Computed values

When the oxidative addition reaction Ru(CO)4 + CH4 → RuH(CH3)(CO)4 in the gas phase is calculated with transition-state theory with Eckart tunneling on CCSD(T)//ωB97X-D3(BJ) (remark: the same calculation in ωB97M-V missed its lab check on rates; may be far slower at low pressure; its basis overbinds saddles with such heavy atoms, so the barrier is probably too low), the log10 of the rate constant in cm³ molecule⁻¹ s⁻¹ (100 °C, high-pressure limit) is -20.4, the log10 of the rate constant in cm³ molecule⁻¹ s⁻¹ (200 °C, high-pressure limit) is -18.9, the log10 of the rate constant in cm³ molecule⁻¹ s⁻¹ (300 °C, high-pressure limit) is -17.8 and the log10 of the rate constant in cm³ molecule⁻¹ s⁻¹ (400 °C, high-pressure limit) is -17.0.

When the gas-phase ligand exchange Pt(acac)2 + AlCl3 → Pt(acac)Cl + Al(acac)Cl2 (acac: acetylacetonate) is calculated with transition-state theory with Eckart tunneling on r2SCAN-D4//ωB97X-D3(BJ) (remark: not checked against measurements; the pair may be trapped as a complex), the log10 of the rate constant in cm³ molecule⁻¹ s⁻¹ (100 °C, high-pressure limit) is -18.4, the log10 of the rate constant in cm³ molecule⁻¹ s⁻¹ (200 °C, high-pressure limit) is -17.7, the log10 of the rate constant in cm³ molecule⁻¹ s⁻¹ (300 °C, high-pressure limit) is -17.2 and the log10 of the rate constant in cm³ molecule⁻¹ s⁻¹ (400 °C, high-pressure limit) is -16.9.